Simulation summary

Q: What does r2SCAN give for Ca2AgGaF8 (space group Cmmm)?
A: The ion-clamped dielectric constant is 2.22, the ε$_{0}$ − ε$_{∞}$ is 5.48, the real part of the refractive index is 1.49, the optical birefringence is 0.034, the sub-bandgap reflectance is 0.039 and the high-frequency polarizability α$_{∞}$ is 12.1 Å³ per formula unit.

Q: What does HSE06 give for ZrGeO4 (space group I41/a)?
A: The ion-clamped dielectric constant is 4.28, the real part of the refractive index is 2.07, the optical birefringence is 0.053, the sub-bandgap reflectance is 0.121 and the high-frequency polarizability α$_{∞}$ is 7.84 Å³ per formula unit.

Task: estimate the HSE06 result for SrMgZnF6 (space group P-31c).
Answer: ion-clamped dielectric constant 2.01, real part of the refractive index 1.42, optical birefringence 0.009, sub-bandgap reflectance 0.030 and high-frequency polarizability α$_{∞}$ 7.52 Å³ per formula unit

Q: What does HSE06 give for CoFe2(PO4)3 (space group R-3c)?
A: The ion-clamped dielectric constant is 4.14, the real part of the refractive index is 2.03, the optical birefringence is 0.115, the sub-bandgap reflectance is 0.116 and the high-frequency polarizability α$_{∞}$ is 25.9 Å³ per formula unit.

Task: estimate the r2SCAN and PBEsol+U result for rhombohedral TaCrBa$_{2}$S$_{6}$ (space group No. 166) (remark: has imaginary modes).
Answer: ion-clamped dielectric constant 10.8, real part of the refractive index 3.29, optical birefringence 0.269, sub-bandgap reflectance 0.285, high-frequency polarizability α$_{∞}$ 42.2 Å³ per formula unit and highest polar longitudinal optical phonon frequency 404 cm-1

Task: estimate the r2SCAN result for tetragonal ReLa$_{2}$O$_{5}$ (space group No. 87).
Answer: ion-clamped dielectric constant 4.94, ε$_{0}$ − ε$_{∞}$ 15.2, real part of the refractive index 2.22, optical birefringence 0.027, sub-bandgap reflectance 0.144 and high-frequency polarizability α$_{∞}$ 16.3 Å³ per formula unit

Task: estimate the HSE06 result for α-ThSiO$_{4}$.
Answer: ion-clamped dielectric constant 3.36, real part of the refractive index 1.83, optical birefringence 0.059, sub-bandgap reflectance 0.087 and high-frequency polarizability α$_{∞}$ 8.51 Å³ per formula unit
When it is measured, the refractive index is 1.8 (thorite, at 589 nm).

Q: What does r2SCAN give for YTa(PO4)2(SO4) (space group Cc)?
A: The ion-clamped dielectric constant is 2.76, the ε$_{0}$ − ε$_{∞}$ is 5.91, the real part of the refractive index is 1.66, the optical birefringence is 0.024, the sub-bandgap reflectance is 0.062 and the high-frequency polarizability α$_{∞}$ is 23.2 Å³ per formula unit.

Task: estimate the HSE06 result for SrMnF4 (space group I41/a).
Answer: ion-clamped dielectric constant 2.18, real part of the refractive index 1.48, optical birefringence 0.003, sub-bandgap reflectance 0.037 and high-frequency polarizability α$_{∞}$ 5.93 Å³ per formula unit

Q: What does HSE06 give for hexagonal Al$_{2}$AuAgO$_{4}$ (space group No. 187)?
A: The ion-clamped dielectric constant is 5.91, the real part of the refractive index is 2.43, the optical birefringence is 0.346, the sub-bandgap reflectance is 0.174 and the high-frequency polarizability α$_{∞}$ is 13.1 Å³ per formula unit.

Task: estimate the HSE06 result for Cu2Ru3O8 (space group C2/m).
Answer: ion-clamped dielectric constant 7.79, real part of the refractive index 2.79, optical birefringence 0.574, sub-bandgap reflectance 0.223 and high-frequency polarizability α$_{∞}$ 23.3 Å³ per formula unit

Task: estimate the HSE06 result for LaC6N9 (space group Cmcm).
Answer: ion-clamped dielectric constant 2.88, real part of the refractive index 1.70, optical birefringence 0.481, sub-bandgap reflectance 0.067 and high-frequency polarizability α$_{∞}$ 22.2 Å³ per formula unit

Task: estimate the r2SCAN and r2SCAN+rVV10 result for Ba2Ca2BiAsO (space group I4mm).
Answer: ion-clamped dielectric constant 8.24, ε$_{0}$ − ε$_{∞}$ 12.3, real part of the refractive index 2.87, optical birefringence 0.308, sub-bandgap reflectance 0.234 and high-frequency polarizability α$_{∞}$ 34.1 Å³ per formula unit

Task: estimate the r2SCAN+rVV10 and HSE06 result for orthorhombic MnCs$_{2}$Te$_{2}$ (space group No. 72).
Answer: ion-clamped dielectric constant 4.20, ε$_{0}$ − ε$_{∞}$ 2.78, real part of the refractive index 2.05, optical birefringence 0.185, sub-bandgap reflectance 0.118 and high-frequency polarizability α$_{∞}$ 26.3 Å³ per formula unit

Task: estimate the HSE06 result for cubic CuSbF$_{6}$ (space group No. 225).
Answer: ion-clamped dielectric constant 4.45, real part of the refractive index 2.11, optical birefringence 0.000, sub-bandgap reflectance 0.127 and high-frequency polarizability α$_{∞}$ 16.7 Å³ per formula unit

Task: estimate the HSE06 result for Gd2HfO5 (space group Pnma).
Answer: ion-clamped dielectric constant 3.75, real part of the refractive index 1.94, optical birefringence 0.020, sub-bandgap reflectance 0.102 and high-frequency polarizability α$_{∞}$ 13.4 Å³ per formula unit